DFT results

Compound & System & Method & Remark & Result \\
\hline
gas-phase dissociative ionization e⁻ + Ir(hfac) → Ir + hfac⁺ (rearranged) + 2 e⁻ & hfac: hexafluoroacetylacetonato & r²SCAN-D4//ωB97X-D3(BJ) & not checked against measurements; includes a large, rough spin-orbit shift & thermochemical threshold at 0 K 13.81 eV \\
otherwise H-covered Si(110) & reaction GeH4(g) → GeH3* + H* (dissociative adsorption) at two top atoms that surface each other across a trough (bare Si and bare Si), 1.25 nm² cell & r²SCAN+rVV10 & the saddle may be that of another motion & TS distance between the Ge and Si atoms that become bonded 3.48 Å; TS distance between the H and Si atoms that become bonded 1.72 Å; TS bond length of the Ge–H bond that is cleaved 1.66 Å; lower bound on the TS imaginary frequency 49 cm⁻¹ \\